Simulation summary

Compound	Space group	Method	Remark	Result
B19 AuCd	Pmma	r2SCAN	metallic, and in good metals electrons carry most of the heat	electronic contribution to the thermal conductivity at 300 K (Wiedemann–Franz law) 99 W/mK; K/μ 5.76; longitudinal sound velocity vL 3.06 km/s; shear-wave speed cs 1.15 km/s; average elastic wave velocity vm 1.30 km/s; θ_Debye 146 K; minimum lattice thermal conductivity κ_min 0.42 W/mK
Bi12Pt4La	Im-3	r2SCAN+rVV10	-	interband contribution to ε2 at 0.5 eV 124; interband contribution to ε2 at 0.75 eV 54; interband contribution to ε2 at 1 eV 41; interband contribution to ε2 at 1.25 eV 37; interband contribution to ε2 at 1.5 eV 34; interband contribution to ε2 at 2 eV 24
InIr4La2Sb3	P-4m2	r2SCAN	-	5d-projected local density of states at the Fermi level per eV per lanthanum atom 0.74; 4f-projected local density of states at the Fermi level per eV per lanthanum atom 0.10; 5d-projected local density of states at the Fermi level per eV per iridium atom 0.61; 5s-projected local density of states at the Fermi level per eV per indium atom 0.058; 5p-projected local density of states at the Fermi level per eV per indium atom 0.48; 5s-projected local density of states at the Fermi level per eV per antimony atom 0.030
Na2AgTiF8	Cmmm	r2SCAN shifted to the HSE06 gap	-	optical absorption edge at 1 μm⁻¹ (direct transitions only) 3.05 eV; theoretical absorption threshold measured from the band-gap energy 0.04 eV; optical absorption edge at 10 μm⁻¹ (direct transitions only) 3.05 eV; direct-transition absorption coefficient α(589 nm) 0.00 per μm; ideal solar cell efficiency for a 0.5 μm thick absorber with direct absorption only 1.6 %